First-principles data

Within r2SCAN+rVV10, a single Au adatom on Mo(211) (remark: the slab's magnetism may be an artefact) is found to have a distance to the nearest Mo atom (at its lowest site) of 2.67 Å, a height above the clean surface's outermost atom (at its lowest site) of 1.38 Å, a Bader charge (at its lowest site) of -0.74 e and a magnitude of its Hirshfeld spin moment (at its lowest site) of 0.01 μB.